Calculated properties

formula & space group & system & theory & volume [Å^3/atom] \\
\hline
CrF$_6$Ge & R-3, no. 148 & - & GGA-PBEsol & 13.5 \\
CFeY$_2$ & Immm, no. 71 & (001) in-plane biaxial strain of +0.5% & SOGGA & 20.0 \\